RPBE//r2SCAN+rVV10 predicts that the reaction Ti* + 4 F* + Hacac(g) → Ti vacancy + TiF3(acac)(g) + HF(g) at a top Ti atom (originally bonded to 4 O and 2 F) on fluorinated anatase TiO₂ (101) slab with 10.3 F atoms per square nanometre (surface unit cell of 1.16 nm²) (remark: r2SCAN+rVV10 missed its lab check on which materials etch) has an energy change of the overall reaction per etched atom of 1.49 eV.
rev-vdW-DF2//r2SCAN+rVV10 gives the etch reaction LaCl3(s) + Hhfac(g) → LaCl2(hfac)(g) + HCl(g) of bulk solid LaCl₃ (space group P63/m) (remark: only r2SCAN+rVV10 has a lab check's verdict) an energy change of the overall reaction per etched atom of 2.63 eV.